Q: What does rev-vdW-DF2 give for the reaction AlH(CH3)* → AlH* + CH3* on Al-terminated Al3Ta(110) (remark: this method missed its lab check)?
A: The activation barrier from the adsorbed reactant is 0.78 eV.

Task: estimate the r²SCAN+rVV10 result for a Si atom (in ClH2Si; bonded to 2 H and Cl, and to O of the surface) of reacted SiH2Cl2 (split into ClH2Si (on O) and Cl (on Ga)) on amorphous InGaZnO4 with 6.9 OH per nm² (coverage 0.86 per nm²) (remark: one small patch, and a learned potential made the glass; the surface is metastable, as it has a lower form; other products may be lower).
Answer: shortest bond length Si-H 1.47 Å, longest bond length Si-H 1.48 Å, bond length Si-Cl 2.08 Å, bond length Si-O (to the surface) 1.63 Å and height above the adsorbate-free surface's top heavy atom 0.8 Å

Task: estimate the LAK on r²SCAN geometries result for a Ga atom (bonded to 4 O at 1.82 to 1.87 Å) in amorphous In-Ga-Zn oxide (In:Ga:Zn = 2:2:1) (defect-free, quenched sample 7) (remark: such values missed their lab check; a learned potential made the glass; the sign means little, as η is near 1).
Answer: quadrupole coupling C_Q of ⁷¹Ga 9.7 MHz

Q: What does DFT (r2SCAN) give for a Zn atom (bonded to 4 O; 2.60 Å from the defect) at interstitial H (charge -1; as a hydroxyl; nearest metals In at 2.6 Å, Zn at 2.6 Å, In at 2.6 Å, Zn at 2.7 Å and In at 2.9 Å) in In-Zn-O in the amorphous phase (In:Zn at. ratio 1:1) (remark: not checked against measurements; a learned potential made the glass; it may ionize in a larger cell; metals trap two of the electrons, and in HSE06 such forms are almost never as stable as charge +1; without the cell's charged background, about 0.2 eV higher per unit of positive charge; with the core hole its sign may differ)?
A: The initial-state Zn 1s binding-energy shift (relative to its element's mean in the defect-free film) is 0.22 eV and the initial-state Zn 1s binding-energy shift (relative to the same atom without the defect) is -0.01 eV.

Q: What does r²SCAN+rVV10 give for a C atom (bonded to 3 H and Si; one of 3 alike) of intact adsorbed SiMe3(NMe2) on (2×2) phase of fcc-site O on Ir(111) at 1/4 ML coverage (coverage 0.98 per nm²) (remark: at best metastable, as a reacted form is lower)?
A: The bond length C-H is 1.09 Å, the bond length C-Si is 1.86 Å and the height above the adsorbate-free surface's top heavy atom is 2.7 Å.

Q: What does optB88-vdW//r²SCAN+rVV10 give for a full inhibitor layer of (diethylamino)trimethylsilane (bound by SiMe3(NEt2) → SiC7H18N* + ½ H2) on pristine W(110) (1.48 nm² cell, 2.0 molecules per nm²) (remark: r2SCAN+rVV10 missed its lab check on layers' densities and losses)?
A: The mean reaction energy per molecule is -1.12 eV and the reaction energy of putting back the most weakly held molecule is -1.17 eV.

Task: estimate the DFT-PBEsol result for tetragonal (P42/nmc) HfO2 with Sr on 3.12% of the cation sites and compensating vacancies on 1.56% of the O sites (clamped to the polar phase's (001) plane at -3% biaxial strain, in its own lowest orientation, one quasi-random Hf31SrO63 cell) (remark: the same calculation in r2SCAN+rVV10 missed its lab check; the tetragonal cell is distorted, and is tetragonal only on average).
Answer: mean static permittivity (at fixed strain) 38.0, static permittivity normal to the film (at fixed strain, with its fourfold axis along the film's normal) 30.7, lowest principal static permittivity (at fixed strain) 24.5, middle principal static permittivity (at fixed strain) 30.2 and highest principal static permittivity (at fixed strain) 59.3

Q: What does rev-vdW-DF2 give for SiClF2_ads → SiF2_ads + Cl_ads on silicon-terminated TaSi2(10-12) (remark: this method missed its lab check)?
A: The activation barrier from the adsorbed reactant is 0.22 eV.

Q: What does ωB97M-V//r²SCAN+rVV10 give for PH3 on a clean germanium (100) surface, p(2×2) reconstruction with asymmetric (buckled) dimers (coverage 0.78 per nm², intact) (remark: the same calculation in r2SCAN+rVV10 missed its lab check)?
A: The adsorption energy (negative if bound) is -1.00 eV.

Task: estimate the DFT (r2SCAN) result for interstitial Cl in Al7BN8 [Cm] (an ordered alloy).
Answer: distance from the Cl atom to its nearest neighbour, B (charge -1) 1.79 Å

Task: estimate the scalar-relativistic r²SCAN result for the chlorine–platinum neutral-atom pair in isolation (lowest electronic state found, the interaction energy over the bare nuclei's repulsion) (remark: not checked against measurements).
Answer: screening function (0.7 Å apart) 0.0221, screening function (0.8 Å apart) 0.0151 and screening function (0.9 Å apart) 0.0103

Task: estimate the B2GP-PLYP-D3(BJ)//ωB97X-D3(BJ) result for the gas-phase dissociative ionization e⁻ + 1,3-C4H6 → CH2CHCCH2 + H⁺ + 2 e⁻ (parent molecule: 1,3-butadiene) (remark: this method's mean absolute error is over its lab check's limit).
Answer: thermochemical threshold energy at 0 K 17.80 eV